First-principles data

With RPA@PBEsol//r2SCAN+rVV10, we obtain for the reaction 1/2 F2(g) → F(surface) on initially bare Si0.5Ge0.5(100), with buckled dimers (p(2×2)), after adsorbing 9.8 F per nm² (surface unit cell of 1.23 nm²) (remark: r2SCAN+rVV10 missed its lab check on metals; a rebuilt layer, which a real surface needn't reach; one random arrangement of the alloy) a mean reaction energy (from zero up to this coverage) of -4.32 eV.
With optB88-vdW//rev-vdW-DF2, we obtain for Hf(NH2)Cl3 adsorbed on Hf/N-terminated HfN(100) (remark: the same calculation in rev-vdW-DF2 missed its lab check; the program warned about an electronic state) a formation energy (against Hf(s), HCl(g), NH3(g) and H2(g)) of -9.60 eV.
Calculations on Mg-Ta co-doped wurtzite GaN with 33.3% Mg and 16.7% Ta on the cation sites (fully relaxed, single Ga24Mg16Ta8N48 SQS) with r2SCAN+rVV10 (remark: not checked against measurements) yield an electromechanical coupling kt² of 12.6 %.
With r2SCAN meta-GGA, we obtain for an extra La atom in amorphous SiO2 (charge +3, mean over cells' lowest sites) (remark: this method missed its lab check; a learned potential made the glass) a distance from La to its nearest atom of 2.40 Å.
With scalar-relativistic Hartree-Fock, we obtain for the Mo + Bi system (two neutral atoms in free space) (zero of energy at infinitely separated atoms, lowest electronic state obtained) (remark: not checked against measurements) an interaction energy (0.4 Å apart) of 7945.7 eV, an interaction energy (0.45 Å apart) of 5559.8 eV, an interaction energy (0.5 Å apart) of 4001.1 eV, an interaction energy (0.6 Å apart) of 2227.4 eV, an interaction energy (0.7 Å apart) of 1304.9 eV and an interaction energy (0.8 Å apart) of 780.0 eV.
Calculations on non-ferroelectric orthorhombic HfO2 with Pbcn symmetry (coherent with the (011) plane of the polar phase at +3% biaxial strain, in its own most stable orientation) with r2SCAN+rVV10 yield a volume per cation site of 36.55 Å³ and a mean in-plane stress (positive if tensile) of 0.3 GPa.
With CCSD(T)-corrected RPA+rSE//r2SCAN+rVV10, we obtain for SiMe3(NMe2) adsorbed on bare Si(100), with buckled dimers (p(2×2)) (intact molecule, surface coverage 0.85 nm^-2) (remark: not checked against measurements) an adsorption energy (negative if bound) of -1.73 eV.
Calculations on Si at a (10-12)[1-210] STGB in hcp Ru (solute in place of Ru, solute density per area 2.92 nm⁻²) with r2SCAN + Landauer transport (remark: this method missed its lab check on pure metals' clean boundaries; may not be converged) yield a specific resistance added to the clean boundary's of 0.017 fΩ m², a specific resistance of 0.561 fΩ m², a mean electron reflection probability of 49.4 % and a Landauer conductance per area of 0.8801 ×10¹⁵ S/m².
Calculations on gaseous Al(OiPr)3 (name: triisopropoxoaluminium) with ωB97X-D3(BJ) yield a zero-point energy of 8.119 eV.
Calculations on the gas-phase dissociative ionization e⁻ + SiH2(PMe3) → SiH2⁺ + PMe3 + 2 e⁻ with PBE0-D3(BJ)//ωB97X-D3(BJ) (remark: not checked against measurements) yield a thermochemical threshold energy at 0 K of 10.83 eV.
Calculations on Al/Ni-terminated NiAl(110) with F in a subsurface interstitial position (1.4 F/nm², most stable site at depth ≤ 2.15 Å) with rev-vdW-DF2 (remark: this method missed its lab check on pure metals; reference state: has an imaginary mode, so a lower structure may lie near) yield an energy relative to F on the surface of 3.20 eV.
Calculations on an O atom (bonded to 1 In and 3 Zn; 2.91 Å from the defect) at an O vacancy holding one H (charge +1; as H on metal; the missing O was bonded to 2 In and 2 Zn; nearest metals In at 1.9 Å, Zn at 2.5 Å, In at 2.6 Å, Zn at 3.0 Å and Zn at 3.4 Å) in amorphous In-Ga-Zn oxide (In:Ga:Zn = 1:1:2) with HSE06 on r2SCAN geometries (remark: such values missed their lab check; a learned potential made the glass) yield a quadrupole coupling C_Q of ¹⁷O of -4.25 MHz.
Calculations on the reaction AsH3(g) → AsH2* + H* (dissociative adsorption; AsH2 goes to the Ga atom and H to the N atom) at two bonded surface atoms (bare Ga and bare N) on clean GaN(10-10) (1.32 nm² cell) with r2SCAN+rVV10 (remark: not checked against measurements) yield an adsorption energy before reaction (negative if bound) of -0.87 eV and a reaction energy (from the separated reactants to the product) of -2.55 eV.
With LAK on r2SCAN geometries, we obtain for an O atom (bonded to 2 In and 2 Zn; 2.48 Å from the defect) at an O vacancy holding one H (charge +1; as H on metal; the missing O was bonded to 3 In and 1 Zn; nearest metals In at 2.1 Å, In at 2.3 Å, Zn at 2.4 Å, In at 2.7 Å and Zn at 3.1 Å) in a-In–Ga–Zn–O with cation ratio In:Ga:Zn = 4:2:3 (remark: such values missed their lab check; a learned potential made the glass) a quadrupole coupling C_Q of ¹⁷O of 3.62 MHz.
Calculations on a neutral Si vacancy in CoSi (P213) (removed Si referred to the pure element) with r2SCAN meta-GGA (remark: not checked against measurements) yield a defect formation energy of 2.8 eV.
With r2SCAN+rVV10//rev-vdW-DF2, we obtain for the reaction SiCl2OC(CH3)(CHC(CH3)(O))* → acac* + SiCl2* on Ru/Si-terminated CsCl-type RuSi(110) (acac: acetylacetonate) (remark: the same calculation in rev-vdW-DF2 missed its lab check) an activation barrier from the adsorbed reactant of 1.23 eV.
Calculations on the reaction ZnCl(O2CH)⁺(g, rearranged) → Zn(O2CH)(g) + Cl⁺(g) with ωB97M-V//ωB97X-D3(BJ) (remark: not checked against measurements) yield a dissociation energy at 0 K of 6.64 eV.
Calculations on Hf(NO3)4 adsorbed on bare Co(0001) (0.84 nm² cell) with RPBE//r2SCAN+rVV10 (remark: not checked against measurements; a lower, reacted state exists) yield a molecular adsorption energy (negative if bound) of 0.20 eV.
With B2GP-PLYP-D3(BJ)//ωB97X-D3(BJ), we obtain for the gas-phase dissociative ionization e⁻ + MgCl(NEt2) → MgCl⁺ + NEt2 + 2 e⁻ (remark: not checked against measurements) a thermochemical threshold energy at 0 K of 10.77 eV.
Calculations on the reaction Sc(CH3)I2* → ScI2* + CH3* on Al/Sc-terminated Al3Sc(111) with rev-vdW-DF2 yield a Sc-C distance in the transition state (breaking bond) of 2.71 Å, a magnitude of the transition state's imaginary frequency (rigid slab) of 145 cm-1, a net Bader charge on the adsorbate in the transition state of -0.53 e and a zero-point correction to the forward barrier of -0.02 eV.
With rev-vdW-DF2, we obtain for SiBr2Cl2* on the Si-terminated hexagonal MoSi2(10-11) surface a Cl-Si bond length within the adsorbate of 2.04 Å and a longest Si-Br bond length within the adsorbate of 2.22 Å.
With ωB97X-D3(BJ), we obtain for gaseous CHF=CH (name: 2-fluorovinyl radical) a zero-point energy of 0.833 eV, a lowest harmonic wavenumber of 433 cm-1 and a highest harmonic wavenumber of 3328 cm-1.
Calculations on the gas-phase reaction IrCp(CO)(NCMe) → IrCp(NCMe) + CO (NCMe: acetonitrile) with a collision-limit estimate on r2SCAN-D4//PBE0-D3(BJ) (remark: not checked against measurements) yield a log10 of an upper bound on the high-pressure rate constant in s⁻¹ (200 °C) of -12.6, a log10 of an upper bound on the high-pressure rate constant in s⁻¹ (300 °C) of -7.1 and a log10 of an upper bound on the high-pressure rate constant in s⁻¹ (400 °C) of -3.3.
With r2SCAN+rVV10, we obtain for the reaction HfCp(NMe2)3 → C11H22HfN3* + H* (by C-H scission; HfCp(NMe2)3 = (cyclopentadienyl)tris(dimethylamido)hafnium) at a full inhibitor layer of iodoethane (bound by EtI → C2H4* + I* + ½ H2; 2.7 per nm²), less one molecule per cell, on W(110) (clean surface) (1.48 nm² surface unit cell) (remark: an unconfirmed saddle; the inhibitors move aside, over an unknown barrier; the reference layer relaxed to a lower form) a reacting C-H distance at the transition state of 1.44 Å, a reacting H-W distance at the transition state of 1.84 Å and a reacting C-W distance at the transition state of 2.25 Å.
With rev-vdW-DF2//r2SCAN+rVV10, we obtain for the etch step (*N)2(*NH)Si(NH2) + COF2(g) → (*N)2(*NH)SiF + NH2(COF)(g) (COF2 replacing NH2) on β-Si3N4(0001) with 6.0 NH2 and 6.0 NH per nm² (1.50 nm² cell) (remark: not checked against measurements) an adsorption energy before reaction (negative if bound) of -0.54 eV, a reaction energy (from the separated reactants to the separated products) of -1.61 eV, a reaction energy (from the separated reactants to the adsorbed products, before desorption) of -2.24 eV and a desorption energy of the gaseous product of 0.64 eV.
With B2GP-PLYP-D3(BJ)//ωB97X-D3(BJ), we obtain for the gas-phase dissociative ionization e⁻ + HfI(NMe2) → HfI⁺ + NMe2 + 2 e⁻ (remark: not checked against measurements) a thermochemical threshold energy at 0 K of 11.07 eV.
Calculations on dissociative electron attachment to gas-phase SiFCl3 yielding F⁻ and SiCl3 with r2SCAN-D4//ωB97X-D3(BJ) (remark: not checked against measurements) yield a thermochemical threshold energy at 0 K of 3.14 eV.
Calculations on the reaction Si-C + H2O → Si-OH + H-C of one molecule with one Si-C bond in amorphous SiOCN network in which 11% of the atoms are hydrogen (simulation cell Si40O40N18C10H14) (attack at the Si of one SiO3C1 unit, 1.98 Å bond picked for low saddle-point energy, leaving C attached to 2 H and 2 Si at 101°, 102° and 140° to this bond) with rev-vdW-DF2 on r2SCAN+rVV10 geometries (remark: the same calculation in r2SCAN+rVV10 missed its lab check on reaction energies; the glass is a bond-switching model) yield a reaction energy (from the free gas and the empty glass, negative if favourable) of -2.58 eV.
With HSE06 ΔSCF on r2SCAN+rVV10 geometries, we obtain for a Mo atom (in C8H18MoN2; bonded to 2 N, and to O of the surface) of the adsorbed product of the step O-Mo(NtBu)2(NMe2)* + H → O-Mo(NtBu)2* + HNMe2 (earlier: Mo(NtBu)2(NMe2)2 binds at O-H and loses NMe2 as HNMe2) on OH-terminated α-cristobalite SiO2(101) bearing 4.9 single Si–OH groups per square nanometer (adsorbed at an areal density of 0.61/nm²) (remark: not checked against measurements; the product may have lower forms; about the mean of a spin-split line; less sure for a transition metal in a compound) a core-level Mo 3d5/2 binding-energy shift (relative to Mo bonded to 4 N in gaseous Mo(NtBu)2(NMe2)2) of 0.42 eV.
With PBE0-D3(BJ)//ωB97X-D3(BJ), we obtain for the gas-phase reaction e + H2O2 → HO2 + H⁺ + 2e (parent molecule: hydrogen peroxide) a thermochemical threshold energy at 0 K of 17.05 eV.
Calculations on the gas-phase reaction MoPhCl5 → MoCl5 + Ph with a collision-limit estimate on PBE0-D3(BJ) (remark: not checked against measurements) yield a log10 of an upper bound on the high-pressure rate constant in s⁻¹ (200 °C) of 10.9 and a log10 of an upper bound on the high-pressure rate constant in s⁻¹ (300 °C) of 12.3.
Calculations on a boron substitutional on titanium in cubic perovskite TiSrO3 with HSE06 hybrid DFT (remark: not checked against measurements) yield a highest stable charge of 3 e and a lowest stable charge of -1 e.